DFT-PBEsol predicts that Ru2Te3 (#148) has a D(E) averaged from about 0.4 eV below to about 0.4 eV above EF of 0.731 states/eV per atom, a Voigt–Reuss–Hill shear modulus of 17.21 GPa, a VRH-averaged elastic modulus E of 48.34 GPa, a C11 of 119.0 GPa, a C12 of 91.16 GPa and a C13 of 56.28 GPa.

DFT-PBEsol predicts that a (100) thin film of MgAgCu2 (about 10 Å thick ({110} on the underlying tetragonal axes), with In for the outermost Ag) has an E_vac − EF of 3.97 eV.

HSE12+SOC predicts that the (010) surface of In3Al2NP4 (Cm) (7.8 Å film) has an ionisation energy of 6.15 eV.

hybrid DFT (HSE06) gives Au2Al(100) surface (#62) (6.8 Å film) an E_vac − EF of 4.49 eV.

DFT (r2SCAN) predicts that neutral antisite niobium on the tantalum sublattice in TaNbIn (#107) (27-atom cell) has a D(E) averaged from about 0.4 eV below to about 0.4 eV above EF of 0.744 states/eV per atom.

PET-MAD-S 1.6+D3(BJ) (machine-learned potential) predicts that a zinc-on-copper substitution in BaLaCuS3 (#62) (1 in 8) has a ΔE_sub of -0.18 eV.

hybrid DFT (HSE06) predicts that Fe2Pd8Sb (C2/m) has a D(E) averaged from about 0.4 eV below to about 0.4 eV above EF of 0.388 states/eV per atom, a spin polarization around the Fermi energy of -35.81 % and a maximum spin magnetic moment on a single atom of 3.768 μ_B.

HSE12s gives MoNiCu2(110) surface (#99) (5.5 Å film) (remark: doubtful) a D(E) averaged from about 0.2 eV below to about 0.2 eV above EF of 0.625 states/eV per atom.

MACE-MPA-0 (machine-learned potential) gives a neutral sulfur vacancy defect in AlPS2Se2 (#16) (24-atom cell, from the pure elements) (remark: doubtful: it includes the strain energy of another functional's geometry) a defect formation enthalpy ΔHf of 1.68 eV.

hybrid DFT (HSE06) gives Ba2PtPdGa6 (#166) a D(E) averaged from about 0.2 eV below to about 0.2 eV above EF of 0.181 states/eV per atom.

hybrid DFT (HSE06) predicts that B2CS (#122) has a volume per atom of 8.7 Å³/atom.

HSEsol gives In4Sn4Bi3Sb (#215) a calculated band gap of 0.00 eV.